First-principles data

- Nb6 O21 Sr7 (space group R3̄), neutral O vacancy, O-rich: DFT-r2SCAN formation energy 5.89 eV
- Al1 Hg1 Pd2 (space group P4/mmm), (0 0 1) facet: DFT-r2SCAN adsorption energy of F by r2SCAN 0.14 eV
- Al5 Cd6 Cu6 S18 Tl1 (space group Cm): r2SCANh net magnetic moment 0.00 μB/atom
- Bi2 Co2 Sc1 V1 (space group I4̄2d), (1 0 2) facet, ISPIN = 1: DFT-r2SCAN ionization energy 4.18 eV
- Ta4BeSi3As4 (space group P-42m): DFT-r2SCAN density 9.80 g/cm³, energy above competing phases 40 meV/atom, cohesive energy 5.56 eV/atom, states at Fermi level 0.27 per eV per atom
- Hf1 S6 Zr2 (space group P3̄1m): DD-r2SCANH with spin-orbit coupling theoretical band gap 1.90 eV
- F15 Mn2 Ti2 (space group P2₁), (0 0 1) facet: r2SCAN+U+rVV10 surface energy 0.28 J/m2
- MnP-type IrSi (space group Pnma), (111) surface: r2SCAN+rVV10 surface energy 2.39 J/m2
- Ga3 Ge4 Ni3 (space group Im3̄m): DFT-r2SCAN net magnetic moment 0.00 μB/atom
- Ce1 O4 Th1 (space group Pmmn): DFT-HSE06 theoretical band gap 3.49 eV
- copper nitrate (space group R3̄), (32̄1̄2) facet: r2SCAN+U+rVV10 (remark: may be polar) surface energy 0.38 J/m2
- magnesium fluorosilicate (space group Fm3̄m): DFT-HSE06 theoretical band gap 10.02 eV